Simulation summary

r2SCAN run on WPt3Cu2 [P4/mmm], (110) surface, 5.9 Å film finished: mean distance to the nearest neighbour = 2.631 Å, distance between the film's outermost nuclei = 4.034 Å, shortest distance between two atoms = 2.600 Å
r²SCAN+rVV10 run on orthorhombic ordered Cd0.25Hg0.25Zn0.5Te [Amm2], Li dopant on a Hg site (Li_{Hg}), 1 out of 4 finished: calculated widest gap near the Fermi level = 1.167 eV, calculated gap between filled and empty levels = 0.000 eV
PBEsol run on trigonal ordered Hf0.5Zr0.5Sb0.5As0.5 [P-3m1], Si dopant on an As site (Si_{As}) (next to 6 Zr), 1 out of 8 finished: density of states within about 0.4 eV of the Fermi level = 0.334 states/eV per atom
PET-OMat-S (machine-learned potential) run on tetragonal HfNbMn2 [P4/mmm], Zr dopant on a Nb site (Zr_{Nb}), 1 out of 8 finished: substitution energy = 0.24 eV
PBEsol run on hexagonal Co3Pd4Ni [P-6m2] finished: bulk modulus = 211 GPa
optB88-vdW run on ScAuAg [P4/nmm], (100) surface, 7.0 Å film (remark: doubtful: it includes the strain energy of another functional's geometry) finished: surface energy = 1.68 J/m²
HISS run on IrNi3Se8, sheet finished: work function = 5.96 eV
PBEsol run on trigonal Ru3Rh2Co5 [P3m1], Ga dopant on a Co site (Ga_{Co}) (site 5 of 5), 20% Ga-doped finished: spin polarisation near the Fermi level = -4.57 %, largest spin moment on one atom = 1.754 μB
MACE-MPA-0 (machine-learned potential) run on (010) orthorhombic ScTa2Ru surface [Immm], 9.0 Å thick finished: surface energy = 2.04 J/m²
r2SCAN run on monoclinic Zr3Pd3Zn2Al [Cm], Ga dopant on a Zn site (Ga_{Zn}), 1 out of 12 finished: lattice constant a = 7.123 Å, lattice constant b = 12.55 Å, lattice constant c = 3.503 Å, mean distance from the doped site to its 4 nearest neighbours = 2.625 Å, change in volume per atom = 0.079 %
r2SCAN run on tetragonal SrTi2Nb2O6 [P4/mmm], neutral O vacancy (V_{O}) (4-fold site), 33-atom host supercell, chemical potentials taken from the elemental phases finished: formation energy = 6.53 eV
r2SCAN run on Sc4Ir2Si, (0001)-oriented film, approximately 15 Å thick, indexed in the ordered unit cell, with Ti on the outermost Sc sites finished: density of states within about 0.2 eV of the Fermi level = 0.324 states/eV per atom, spin polarisation near the Fermi level = -42.73 %, largest spin moment on one atom = 0.763 μB
PET-MAD-S 1.6 (machine-learned potential) run on trigonal GeBi4Te7 [P-3m1], Sb dopant on a Bi site (Sb_{Bi}) (site 2 of 2), 1 out of 12 (remark: doubtful: it includes the strain energy of another functional's geometry) finished: substitution energy = 0.32 eV
PBEsol run on PbSi2C3 [P3m1], neutral C vacancy (site 4 of 6), 36-atom cell finished: calculated gap between filled and empty levels = 0.000 eV
PBEsol run on monoclinic ZrSi2 [C2/c], Bi dopant on a Si site (Bi_{Si}) (next to 4 Si and 4 Zr), 1 out of 20 finished: substitution energy = 1.82 eV
HISS run on Cs2PbCl2Br2 [I4/mmm], (100) surface, 11.2 Å film finished: ionization potential = 6.32 eV
HSE06 run on (110) monoclinic NaLiZnSe2 surface [C2/m], 11.4 Å thick finished: calculated smallest direct gap = 2.833 eV
HSE06 run on orthorhombic La3Ru [Pnma], Fe dopant on a Ru site (Fe_{Ru}), 1 out of 8 finished: substitution energy = 2.70 eV
PBEsol run on Cd2SnS4 [I-4] finished: mean electron effective mass = 0.17 electron masses
HSEsol run on keithconnite (Pd20Te7), Bi dopant on a Pd site (Bi_{Pd}) (site 3 of 4), 1 out of 20 finished: density of states within about 0.4 eV of the Fermi level = 0.332 states/eV per atom
PET-MAD-S 1.6 (machine-learned potential) run on AlB2-type YSi2, Sb dopant on an Y site (Sb_{Y}), 1 out of 8 finished: substitution energy = 4.47 eV
DD-RSH-CAM run on orthorhombic ordered CsCuS0.5Se0.5 [Amm2], neutral antisite Cu on the S sublattice (Cu_{S}), cell size N_atoms = 36 finished: calculated widest gap near the Fermi level = 1.982 eV, calculated gap between filled and empty levels = 1.734 eV, net spin moment of the cell = 1 μB, largest spin moment on one atom = 0.088 μB
HSE06 run on Ti6RuFe [I4/mmm], (100) surface, 10.6 Å film finished: calculated band gap = 0.00 eV
SevenNet-0 (machine-learned potential) run on trigonal Ca2MgHf9N3 [P-3m1] finished: formation energy = -0.68 eV per atom